* CdZn₅S₆ (space group Cm), +2.4% biaxial strain parallel to (100): Stillinger-Weber (force field) E(ε) − E(0) 8.658 meV/atom, mean biaxial stress (tension positive) 2.819 GPa
* monoclinic gallium(III) oxide, +2% [010] uniaxial strain: PBE E(ε) − E(0) 3.075 meV/atom, σ (uniaxial, tension positive) 4.614 GPa
* MgCdSe2 (space group R3m), +1% biaxial strain in the (10-10) plane, other dimensions held: RPBE E(ε) − E(0) 1.649 meV/atom, mean biaxial stress (tension positive) 0.893 GPa
* magnesium metagermanate (space group R32), +0.8% biaxial strain parallel to (11-20): rigid-ion Morse (force field) E(ε) − E(0) 1.443 meV/atom, mean biaxial stress (tension positive) 2.914 GPa
* aluminium iodide, isolated sheet, isotropic in-plane strain of +3%: PBE E(ε) − E(0) 9.668 meV/atom, average in-plane stress σ2D (+ tensile, − compressive) 0.932 N/m
* Mo₅RuAl₂ (space group P-4m2), -1.6% biaxial strain parallel to (110): SevenNet-0 (machine-learned potential) E(ε) − E(0) 8.632 meV/atom, mean biaxial stress (tension positive) -5.707 GPa
* Si₈CGe₇ (space group Amm2), +1% [100] uniaxial strain: GFN1-xTB (tight binding) E(ε) − E(0) 0.723 meV/atom, σ (uniaxial, tension positive) 1.082 GPa
* kesterite CZTS, -3% [001] uniaxial strain: PBEsol E(ε) − E(0) 2.832 meV/atom, σ (uniaxial, tension positive) -1.477 GPa